Computed values

Crystal; Symmetry; Case; Functional; Electron affinity (EA) [eV]
tetragonal Li₂SrSnSe₄(100) surface; I-42m; d_slab = 3.5 Å; DFT (r2SCAN); 3.84
BaCa2P2; P-3m1; (10-11) surface, 14.5 Å film; DFT (PBEsol); 1.93